Calculations on Cs4Na2Y2(O2)F10 in Fmmm with r2SCAN+rVV10 yield a net magnetic moment of 0.00 μB/atom.

Calculations on ScZr5Be2B10 in C2/m with r2SCAN meta-GGA yield a shear modulus of 208 GPa and a Young's modulus of 470 GPa.